Computed values

With DD-RSH-CAM, we obtain for a N vacancy defect (Vac_N) in BaSi6N8 (No. 44) (Wyck. 4c, x/a = 0.22, y/b = 0, z/c = 0.54) a (2−/−) double acceptor level above the valence band of 4.87 eV, a (2−/−) double acceptor level below the conduction band of 0.53 eV, a (3−/2−) triple acceptor level above the valence band of 5.20 eV and a (3−/2−) triple acceptor level below the conduction band of 0.19 eV.
Calculations on the H interstitial (H_i) in LaSiBO5 stillwellite (No. 144) with r²SCAN with HSE06 band edges yield a (−/+) transition level above the valence band of 4.06 eV and a (−/+) transition level below the conduction band of 3.12 eV.
With HSE06, we obtain for a F-for-S substitution (F_S) in AgInS2 (silver indium disulfide) (No. 166) a (0/+) donor level above the valence band of 0.90 eV and a donor ionization energy (0/+) of 0.01 eV.
With HSE06, we obtain for an In vacancy defect complexed with the F interstitial (Vac_In–F_i) in bixbyite diindium trioxide (No. 206) (remark: v_In–F_i(0) can rearrange into a lower defect; the host may rearrange around v_In–F_i(0); v_In–F_i(-2) can rearrange into a lower defect; the host may rearrange around v_In–F_i(-2); v_In–F_i can rearrange into a lower defect) a (2−/0) transition level above the valence band of 1.90 eV and a (2−/0) transition level below the conduction band of 0.70 eV.
With r²SCAN+rVV10 with HSE06 band edges, we obtain for La on Sr's site in Sr5SeS4 (C2/m) (site 2a at 0 0 0) (remark: further charges may be stable) a (0/+) donor level above the valence band of 3.24 eV and a donor ionization energy (0/+) of 0.05 eV.
Calculations on a Pb-for-Bi substitution (Pb_Bi) in bismuth indium molybdenum oxide (Bi3InMo2O12) (No. 15) (Wyck. 4e, frac. coords [0, 0.16, 0.25]) with r²SCAN with HSE06 band edges yield an acceptor ionization energy (−/0) of 0.94 eV and a (−/0) acceptor level below the conduction band of 3.02 eV.
With PBE0, we obtain for a N-for-O substitution complexed with a Zr-for-Al substitution (N_O–Zr_Al) in sapphire (aluminum(III) oxide) (remark: N_O–Zr_Al(+4) may not be converged; the host may rearrange around N_O–Zr_Al(+4)) a (2+/4+) transition level above the valence band of 1.24 eV.
Calculations on a F-for-Se substitution (F_Se) in pyrite-type ruthenium diselenide with DD-RSH-CAM yield a (0/+) donor level above the valence band of 0.79 eV and a donor ionization energy (0/+) of 0.41 eV.
Calculations on a Be-for-Al substitution complexed with a Hf-for-Al substitution (Be_Al–Hf_Al) in w-aluminium nitride with HSE06 yield a (0/+) donor level above the valence band of 0.46 eV, a donor ionization energy (0/+) of 5.14 eV, an acceptor ionization energy (−/0) of 5.38 eV and a (−/0) acceptor level below the conduction band of 0.22 eV.
With HSE06, we obtain for a native Sr interstitial (Sr_i) in SrTiO3 (strontium titanium trioxide) (No. 99) (remark: further charges may be stable; By its imaginary polar vibration the perfect crystal would distort at 0 K, and these numbers are for the undistorted form) a (+/2+) double donor level above the valence band of 3.36 eV, a (+/2+) double donor level below the conduction band of 0.00 eV, a (0/+) donor level above the valence band of 3.36 eV and a donor ionization energy (0/+) of 0.00 eV.
With DD-RSH-CAM, we obtain for interstitial H in HfZr3O8 (P1) a (−/+) transition level above the valence band of 4.69 eV and a (−/+) transition level below the conduction band of 1.86 eV.
With HSE06, we obtain for a S-for-As substitution (S_As) in Ba2GeAs2 (No. 14) (Wyck. 4e, frac. coords [0.24, 0.6, 0.66]) (remark: further charges may be stable) a (−/+) transition level above the valence band of 0.70 eV and a (−/+) transition level below the conduction band of 0.21 eV.
Calculations on a B vacancy defect (Vac_B) in Tl3BS3 (No. 11) with HSE06 yield a (−/+) transition level above the valence band of 0.91 eV, a (−/+) transition level below the conduction band of 0.84 eV, a (3−/−) transition level above the valence band of 1.26 eV and a (3−/−) transition level below the conduction band of 0.50 eV.
Calculations on F on O's site in Rb2In2(Te4O10)(TeO3)2 (P-1) (site 2i at 0.27 0.89 0.15) with r²SCAN with HSE06 band edges (remark: further charges may be stable) yield a (−/+) transition level above the valence band of 3.11 eV and a (−/+) transition level below the conduction band of 1.19 eV.
Calculations on an O vacancy defect (Vac_O) in C10H8Dy2N4O14S (No. 15) (8f site at (0.24, 0.4, 0.68)) with r²SCAN+rVV10 with HSE06 band edges (remark: further charges may be stable; 4f levels left out) yield a (0/2+) transition level above the valence band of 1.75 eV and a (0/2+) transition level below the conduction band of 2.77 eV.
With HSE06, we obtain for a N-for-O substitution complexed with an In vacancy defect (N_O–Vac_In) in InGaZnO4 (indium gallium zinc oxide) (No. 10) (alloy with ordered site occupancy) (remark: N_O–v_In(+4) may not be converged; N_O–v_In(+2) may not be converged) a (2+/4+) transition level above the valence band of 0.98 eV and a (2+/4+) transition level below the conduction band of 2.00 eV.
Calculations on a Ca-for-Hf substitution complexed with a Sr-for-Hf substitution (Ca_Hf–Sr_Hf) in monoclinic hafnium(IV) oxide with r2SCAN (remark: the host may rearrange around Ca_Hf–Sr_Hf(0); the host may rearrange around Ca_Hf–Sr_Hf(-1)) yield an acceptor ionization energy (−/0) of 0.19 eV.
Calculations on a Br-for-Se substitution (Br_Se) in Bi4(P2Se6)3 (No. 2) (2i position, fractional coordinates 0.17, 0.78, 0.3) with HSE06 yield a (−/+) transition level above the valence band of 1.50 eV and a (−/+) transition level below the conduction band of 0.54 eV.
With r²SCAN with HSE06 band edges, we obtain for antisite S on the B sublattice (S_B) in Ag2GaBS4 (No. 82) an acceptor ionization energy (−/0) of 1.00 eV, a (−/0) acceptor level below the conduction band of 1.82 eV, a (2−/−) double acceptor level above the valence band of 1.91 eV, a (2−/−) double acceptor level below the conduction band of 0.91 eV, a (3−/2−) triple acceptor level above the valence band of 2.12 eV and a (3−/2−) triple acceptor level below the conduction band of 0.70 eV.
Calculations on antisite Se on the As sublattice (Se_As) in CuAl3As2Se2 (No. 115) with DD-RSH-CAM (remark: further charges may be stable) yield a (−/+) transition level above the valence band of 2.33 eV and a (−/+) transition level below the conduction band of 0.10 eV.
With HSE06, we obtain for a Si vacancy defect (Vac_Si) in Zn2GeSiN4 (No. 82) (remark: further charges may be stable) a (2+/4+) transition level above the valence band of 0.56 eV, a (2+/4+) transition level below the conduction band of 3.44 eV, a (+/2+) double donor level above the valence band of 1.31 eV, a (+/2+) double donor level below the conduction band of 2.69 eV, a (0/+) donor level above the valence band of 2.01 eV and a donor ionization energy (0/+) of 1.99 eV.
Calculations on a Si-for-Sb substitution (Si_Sb) in BaSb2F12 (barium hexafluoroantimonate) (No. 2) with r²SCAN+rVV10 with HSE06 band edges (remark: further charges may be stable) yield an acceptor ionization energy (−/0) of 4.31 eV and a (−/0) acceptor level below the conduction band of 3.08 eV.
With HSE06, we obtain for a native In interstitial (In_i) in InSbO4 (indium antimonate) (No. 14) (remark: further charges may be stable) a (2+/3+) triple donor level above the valence band of 2.53 eV, a (2+/3+) triple donor level below the conduction band of 0.21 eV, a (+/2+) double donor level above the valence band of 2.64 eV, a (+/2+) double donor level below the conduction band of 0.10 eV, a (0/+) donor level above the valence band of 2.71 eV and a donor ionization energy (0/+) of 0.02 eV.
Calculations on a Cl-for-O substitution (Cl_O) in barium gallium oxide (BaGa4O7) (No. 31) (Wyckoff 4b, (x, y, z) = (0.13, 0.72, 0.86)) with HSE06 yield a (0/+) donor level above the valence band of 4.55 eV and a donor ionization energy (0/+) of 0.03 eV.